First-principles data

otherwise clean Si(111)-2×2 with adatoms, reaction Br* + H* → HBr(g) (recombinative desorption) at an adatom and the nearest rest atom (Si-Br and Ge-H), 1.54 nm² cell
functional: r2SCAN+rVV10
remark: the saddle may be that of another motion
R(Br-H) in the transition-state geometry, new bond: 1.52 angstrom
R(Ge-H) in the transition-state geometry, bond broken: 2.08 angstrom
R(Si-Br) in the transition-state geometry, bond broken: 3.85 angstrom
lower limit of the transition-state imaginary frequency: 15 1/cm